First-principles data

Q: What does strained cells' stresses (r2SCAN) give for Pd3SnO8 [P21/c, monoclinic]?
A: The P-wave modulus M as provided to AMSET is 324 GPa.

Task: estimate the r2SCAN+DMFT at 600 K with U = 5.6 eV and a fixed double counting result for SrLa3Mn4Sn4 [P4/nmm] (u: 5.6, double counting: fixed, bands: r2scan, kelvin: 600, wavelength: 5000).
Answer: Eg from paramagnetic DMFT optics 0.0 eV, DMFT-calculated reflectivity R at λ = 5000 nm 72 %, α_DMFT(λ = 5000 nm) 15.0 per μm, ratio of DMFT to DFT optical spectral weight up to 0.5 eV 51 %, solar absorptivity of the planar metal surface from dynamical mean-field theory 53 % and light transmittance τv (metal film, thickness 10 nm, DMFT) 32 %

Task: estimate the PBEsol result for PdAu3H [P4/mmm, tetragonal].
Answer: bulk modulus B0 182 GPa

Task: estimate the r2SCAN result for MoRuGa2Si2 [F222].
Answer: ρ_calc 7.88 g/cc, formation energy ΔEcp relative to the most competing phases 101 meV/atom and atomisation energy per atom 4.85 eV atom⁻¹

Task: estimate the HSE06 result for CsLu(SeO3)Br2 [P21/c, monoclinic].
Answer: calculated minimum direct band gap 5.62 eV, calculated Eg (with SOC) 5.48 eV, ρ_calc 4.60 g/cc and formation energy ΔEcp relative to the most competing phases 4 meV/atom

Q: What does r2SCAN+U with the gap of HSE06, with independent particles give for Ti6IrNbO16 [C2, monoclinic]?
A: The film k at 248 nm is 1.26 and the thin-film refractive index (n) at λ = 248 nm is 3.06.

Q: What does r2SCAN give for LiAl3H [P4/nmm, tetragonal]?
A: The V/N is 13.5 Å3/atom.

Q: What does r2SCAN give for K4Sn3Nb8O24 [R3m, rhombohedral]?
A: The ΔEf is -2.54 eV atom⁻¹.